Simulation summary

electron-induced dipolar dissociation (DD) of an isolated RhH molecule into Rh⁺ and H⁻ was studied in r2SCAN-D4//ωB97X-D3(BJ) (remark: not checked against measurements; an atom's spin-orbit lowering may be too small), where its thermodynamic energy threshold E_thr at 0 K equals 9.97 eV.

Co→Al substitution (Co in place of Al) at the Σ3 (112)[11̄0] symmetric tilt GB in CsCl-structure NiAl (replacing Al at the most open boundary site, coverage of one solute atom per 0.80 nm²) was studied in r2SCAN meta-GGA (remark: not checked against measurements; may not be fully relaxed), where its segregation energy relative to a substitutional site in bulk NiAl (negative = favorable segregation) equals 0.15 eV.

Within transition-state theory on r2SCAN+rVV10, the reaction GeCl4 → GeCl3* + Cl* (opening one of the surface's Si-Si bonds) on Cl-passivated Si(100)-2×1 with each dimer atom bonded to one Cl (surface cell area 1.18 nm², p = 10 Pa) (remark: this method missed its lab check on sticking probabilities; a higher saddle may lie on the way; its electronic state is in doubt; the product can fall back, so it assumes a further step that takes 1 s; the saddle covers only part of the step) is found to have a common logarithm of the net per-site reaction rate in s⁻¹ at 150 °C, competition from other reactions ignored of -28.5, a common logarithm of the net per-site reaction rate in s⁻¹ at 250 °C, competition from other reactions ignored of -25.5, a common logarithm of the net per-site reaction rate in s⁻¹ at 350 °C, competition from other reactions ignored of -23.4 and a common logarithm of the net per-site reaction rate in s⁻¹ at 450 °C, competition from other reactions ignored of -21.9.

gaseous Ir(C2H4)2 (name: bis(ethylene)iridium) was studied in B2GP-PLYP-D3(BJ)//ωB97X-D3(BJ) (remark: not checked against measurements; a ground state's spin is unsure; the ion may have a lower form), where its adiabatic IP equals 7.42 eV.

Within LAK on r2SCAN geometries, an O atom (bonded to 2 In and 1 Zn; to 2 In and 2 Zn without the defect; 2.22 Å from the defect) at an O vacancy (charge +2; the missing O was bonded to 3 In and 1 Zn; nearest metals In at 2.0 Å, In at 2.2 Å, In at 2.6 Å, Zn at 2.8 Å and Zn at 2.9 Å) in amorphous In-Zn-O with In:Zn = 1:3 (remark: such values missed their lab check; a learned potential made the glass; includes a lasting rearrangement of the glass) is found to have a ¹⁷O quadrupolar coupling constant C_Q of 2.34 MHz.

Within optB86b-vdW on r2SCAN geometries, the point defect Ni_{Si} in pentatitanium trisilicide in P6₃/mcm, no. 193 (chemical potentials bounded by the elemental phases or spontaneous vacancy formation, competing compounds not considered) (remark: not checked against measurements; a lower electronic state may exist) is found to have a solution energy of Ni under Ti-rich conditions, relative to bulk Ni of -0.45 eV and a solution energy of Ni under Si-rich conditions, relative to bulk Ni of 1.62 eV.

The reaction Si-O + HF → Si-F + H-O of one molecule with one Si-O bond in x = 1.75 composition of a-SiOₓ modeled by Si₄₀O₇₀ (at one 1.65 Å bond picked for a low transition state, with the attacked Si bonded to 3 O and 1 Si, and the leaving O to 2 Si at an angle of 135° to the bond, with the molecule beside it, before it reacts) was studied in r2SCAN+rVV10 (remark: the glass is a bond-switching model), where its separation between the Si under attack and the departing O equals 1.65 Å, its Si–F distance (attacked atom to the molecule's F) equals 2.86 Å, its d(F_molecule–H_transferred) equals 0.96 Å and its d(O_leaving–H_transferred) equals 3.94 Å.

a V_Si defect in the near-interface region of SiO₂-on-Si₀.₇₅Ge₀.₂₅(001) with Si₀.₇₅Ge₀.₂₅ pseudomorphically strained to Si (distance from interface 2 into Si₀.₇₅Ge₀.₂₅ = 2.0 Å, 4 bonds to Si) was studied in HISS (remark: one site in one model; one charge is only metastable; a nearby site is lower; a lower state of another sort isn't counted; includes a wider rearrangement of the stack; the carrier is trapped on other atoms nearby; not converged with the cell's size; the same calculation in HSE06 missed its lab check), where its +2/+1 trap level above the Si₀.₇₅Ge₀.₂₅ valence band edge equals -0.11 eV.

Within transition-state theory on rev-vdW-DF2//r2SCAN+rVV10, the reaction MoO2Cl2 → MoOCl2* + O* at a full inhibitor layer of methanethiol (bound by MeSH → CH3S* + ½ H2; 7.8 per nm²), less one molecule per cell, on bare Mo(110) (1.54 nm² cell, gas at 10 Pa) (remark: not checked against measurements; a higher saddle may lie on the way; the inhibitors move aside, over an unknown barrier; the product can fall back, so it assumes a further step that takes 1 s; with estimated vibrations) is found to have a common logarithm of the net per-site reaction rate in s⁻¹ at 250 °C, competition from other reactions ignored of 2.7, a common logarithm of the net per-site reaction rate in s⁻¹ at 400 °C, competition from other reactions ignored of 2.1 and a common logarithm of the net per-site reaction rate in s⁻¹ at 550 °C, competition from other reactions ignored of 0.1.

The V_{Cu}–V_{Cu} complex in cuprite cuprous oxide (lowest-energy configuration for each charge state) was studied in DD-r2SCAN (remark: the supercell may bias an open shell's anisotropy; not checked against measurements), where its lowest principal elastic dipole moment at charge 0 (positive sign: defect expands the lattice) equals -15.4 eV, its intermediate eigenvalue of the elastic dipole tensor in charge state 0 (positive for lattice expansion) equals -13.7 eV and its largest principal value of the elastic dipole tensor in charge state 0 (positive for lattice expansion) equals -13.6 eV.

Within HSE06 on r2SCAN geometries, an O atom (bonded to 4 Ga at 1.89 to 2.24 Å) in amorphous Ga₂O₃ (defect-free quenched configuration #4) (remark: such values missed their lab check; a learned potential made the glass) is found to have a ¹⁷O quadrupolar coupling constant C_Q of 2.80 MHz.

Within r2SCAN meta-GGA, the Zn atom at the [12̄10]-axis symmetric tilt grain boundary on the (101̄2) plane of hcp Ru (Γ = 1/0.69 atoms/nm²) (remark: not checked against measurements) is found to have a surface segregation energy from a substitutional site in bulk Ru, solute left at its as-cleaved site (negative if bound) of -1.10 eV.

Within HSE06 on r2SCAN geometries, an O atom (bonded to 4 In; 3.07 Å from the defect) at an O vacancy (charge +2; the missing O was bonded to 4 In; nearest metals In at 2.0 Å, In at 2.1 Å, In at 2.3 Å, In at 2.6 Å and In at 3.4 Å) in amorphous In-Zn oxide (In:Zn = 2:1) (remark: such values missed their lab check; a learned potential made the glass) is found to have a ¹⁷O quadrupolar coupling constant C_Q of -2.58 MHz.

solid Ga(CH6N2)(Me)3 (CH6N2 has SMILES CNN) (molecular solid, P21/c, 4 f.u. per primitive cell) was studied in rev-vdW-DF2 (remark: this method missed its lab check on differences between like compounds; melting and decomposition are ignored; this method overstates metal-organics' vapor pressures, on average over tenfold; this functional's sublimation energies depend on the pseudopotentials), where its decimal logarithm of the saturated vapour pressure in Pa at 25 °C equals 0.4, its decimal logarithm of the saturated vapour pressure in Pa at 75 °C equals 2.6, its decimal logarithm of the saturated vapour pressure in Pa at 125 °C equals 4.2 and its equilibrium sublimation temperature at p = 1 Torr equals 337 K.

the elementary step Al(CH₃)₃Br* + TiBr₃* → Al(CH₃)₂Br* + Ti(CH₃)Br₃* on the Al-terminated (110) surface of γ-TiAl was studied in rev-vdW-DF2 (remark: this method missed its lab check; the barrier may be too low, as DFT didn't follow the whole path; only an estimate, as no saddle converged), where its E_act vs. separately adsorbed reactants equals 0.04 eV.

Within PBE0-D3(BJ), the gas-phase reaction TiCl3(OtBu) → TiCl3 + OtBu is found to have a Ti-O bond length to the leaving ligand in the reactant of 1.710 Å, a total Mayer-Wiberg bond order to the leaving ligand of 1.26, a compliance-based force constant of the bond that breaks of 522 N/m, an atoms-in-molecules (AIM) charge on the leaving ligand in the reactant of -0.42 e and an electronic dissociation energy with fragments kept at their geometries in the reactant of 436 kJ/mol.

Within rev-vdW-DF2, adsorbed Hf(HI)(NH) on Hf/N-terminated HfN(100) (remark: the program warned about an electronic state; some starts fell apart, so it may be short-lived) is found to have a Hf-N bond length of the adsorbed species of 2.00 Å and a N-H bond length of the adsorbed species of 1.02 Å.

Within scalar-relativistic r2SCAN, the cesium–hafnium neutral-atom pair in isolation (Cs → Hf (at rest), vs. E_lab, classical scattering on the repulsive part of V(r), lowest state found) (remark: not checked against measurements) is found to have a Sn at 174 eV of 510 eV Å², a Sn at 523 eV of 965 eV Å², a Sn at 1745 eV of 1810 eV Å² and a Sn at 5234 eV of 3050 eV Å².

the dissociation of TaNI₄* into TaNI₃* and I* on N-terminated ε-TaN(101̄1) was studied in RPBE//rev-vdW-DF2 (remark: this method puts whole depositions too far uphill), where its reaction energy with each species adsorbed separately equals -1.16 eV.

the gas-phase reaction Si(OMe)3(OAc) → Si(OMe)3 + OAc was studied in a collision-limit estimate on ωB97M-V//PBE0-D3(BJ) (remark: not checked against measurements), where its log10 of an upper bound on the high-pressure rate constant in s⁻¹ at 200 °C equals -39.7, its log10 of an upper bound on the high-pressure rate constant in s⁻¹ at 300 °C equals -29.3 and its log10 of an upper bound on the high-pressure rate constant in s⁻¹ at 400 °C equals -22.0.

Within r2SCAN on HSE06 geometries, Na on Ga's site in wurtzite GaN in P63mc (charge -1, spin 1/2, about Cs symmetry, nucleus: Ga with 4 N at 1.94 to 1.96 Å, 3.44 Å from the atom with the most spin, mean of 2 alike) is found to have an e²qQ/h for ⁶⁹Ga of 3.99 MHz and an integrated spin magnetization in the atom's Voronoi volume of -0.001 electrons.

aqueous-phase silicon–nitrogen bond scission by two HF in silicon nitride modeled as the Si(NHSiH₃)₂F-NHSiH₃ cluster (associative mechanism, 3 additional explicit waters, preformed etchant complex at 1 mol/L) was studied in ωB97M-V/C-PCM//B3LYP-D4 (remark: this method missed its lab check; ωB97M-V's Si-N barriers are far below those from measured etch rates), where its largest free energy barrier at 25 °C measured from the reactants or any preceding minimum equals 50.6 kJ/mol and its log10 of the Eyring rate constant per bond (s⁻¹) at 25 °C and 1 M preassociated etchant equals 3.9.

Within r2SCAN meta-GGA, a Ga atom (bonded to 4 O; 2.76 Å from the defect) at an O vacancy holding one H (charge +1; as H on metal; the missing O was bonded to 3 Ga; nearest metals Ga at 1.6 Å, Ga at 2.1 Å, Ga at 2.7 Å, Ga at 2.8 Å and In at 3.3 Å) in amorphous InGaZnO4 (cooled at 3 K/ps) (remark: not checked against measurements; a learned potential made the glass; includes a lasting rearrangement of the glass; without the cell's charged background, about 0.2 eV higher per unit of positive charge; with the core hole its sign may differ) is found to have a Ga 1s XPS binding energy shift (initial-state approximation) referenced to the mean of all Ga sites in the defect-free film of 0.01 eV and an initial-state contribution to the Ga 1s binding energy shift, referenced to the same atom with no defect present of 0.05 eV.

Cl adatom on freestanding monolayer 1T-SnSe₂ was studied in r2SCAN+rVV10 (remark: such values missed their lab check), where its (+/-) level relative to the valence band maximum equals 0.80 eV, its (+/-) level's depth below the conduction band minimum equals 0.30 eV and its position of the +1/-1 defect transition level relative to E_vac equals -5.54 eV.